formula; symmetry; system; functional; remark; result; measured
beryllium mercury sulfide (BeHgS₂); I4̄2d, tetragonal; -; DFT (LDA); -; V/N 18.3 Å3/atom; -
wurtzite boron nitride; -; +3.38% shear, axes [11̄00] and [112̄0]; DFT (LDA); -; static relative permittivity 6.7; unstrained BN (phase not stated): static permittivity = 7.1
Ni2GaSb; P-6m2; -; r2SCAN+rVV10; -; V/N 15.3 Å3/atom; -
Y₂PdGa intermetallic; P4/mmm, tetragonal; -; DFT (PBEsol); -; "ρ0λ averaged over transport directions 18.14 10⁻¹⁶ Ω m²; ab-plane ρ × λ 18.33 10⁻¹⁶ Ω m²; (ρλ)_c 17.78 10⁻¹⁶ Ω m²; Poisson's ratio from the Hill-averaged bulk and shear moduli 0.324; polycrystalline longitudinal sound velocity 4.320 km s⁻¹; transverse elastic wave velocity in the polycrystal 2.205 km s⁻¹"; -
magnesium cadmium phosphide (Mg₂CdP₂); P3m1, trigonal; -; DFT (PBEsol); -; "mh* (harmonic average over directions) 0.334 m₀; modulus of rigidity (Hill average) 28.21 GPa; Young's modulus E in the Hill approximation 74.08 GPa; C11 116.4 GPa; C12 57.11 GPa"; -
AgAuCa₂Co₂Ge₄; C222, orthorhombic; -; hybrid DFT (HSE06); "not the ground state; doubtful"; formation energy per atom -0.40 eV per atom; -
chalcopyrite copper indium sulfide; -; +3% (001) biaxial strain, out-of-plane dimension fixed; SOGGA; -; "E_strained − E_unstrained 17.05 meV per atom; mean in-plane stress σ∥ (positive = tensile) 4.322 GPa"; -
Fe2Co4AlGaC2; I4/mmm; -; r2SCAN+rVV10; -; formation energy per atom -0.03 eV per atom; -
K2Ca2BiAs; P4mm; -0.75% biaxial strain in the (001) plane; DFT (r2SCAN); -; calculated energy gap 1.50 eV; -
WZrC2; P-6; -; DFT (PBEsol); -; "DOS within ~0.4 eV of EF 0.497 states/eV per atom; modulus of rigidity (Hill average) 93.41 GPa; Young's modulus E in the Hill approximation 250.8 GPa; C11 324.9 GPa; C12 199.7 GPa; C13 212.1 GPa"; -
magnesium cadmium zinc telluride (Mg₂CdZnTe₄); Pmm2, orthorhombic; -; mTASK; -; mh* (harmonic average over directions) 0.407 m₀; -
platinum indium antimonide (Pt₃InSb); P6̄m2, hexagonal; -; hybrid DFT (HSE06); without LO-TO splitting; highest Γ-point phonon frequency 212 cm-1; -
BrCaO₆Rh; P312, trigonal; -; rMGGAC; -; mh* (harmonic average over directions) 1.804 m₀; -
GeO₈SiZn₄; F4̄3m, cubic; -; r2SCAN+D3(BJ)-ATM; -; "mh* (harmonic average over directions) 1.199 m₀; maximum phonon frequency at Γ (simulation cell) 803.2 cm-1; excess enthalpy over a mechanical mixture of Fd3̄m Zn₂GeO₄ and Fd3̄m Zn₂SiO₄ 3.595 meV per atom"; -
TaSc₂Ru₃ intermetallic; P4/mmm, tetragonal; using the TaTi₂Ru₃ cell parameters; vdW-DF3-opt1; -; DOS within ~0.2 eV of EF 0.291 states/eV per atom; -
AlB₂GaN₄; R3m, rhombohedral; +1% (0001) biaxial strain, out-of-plane dimension fixed; LAK; -; calculated energy gap 3.78 eV; -